Computed values

According to DFT-PBEsol, NaAlBiH (space group P63mc) (remark: without LO-TO splitting) has a top optical phonon of 1592 cm-1.
At the DFT-PBEsol level, In<sub>4</sub>PAsSb<sub>2</sub> (space group R3m) (0.5 GPa) (remark: without LO-TO splitting) shows a top optical phonon of 294 cm-1.